DFT results

With GFN1-xTB (tight binding), we obtain for ordered Sn0.125Si0.875C (space group No. 160) (+1% biaxial strain in the (0001) plane) a computed energy band gap of 1.91 eV.

With PET-MAD-S 1.6 (machine-learned potential), we obtain for NiRuGe2 (space group No. 11) an average volume per atom of 14.1 Å³ per atom.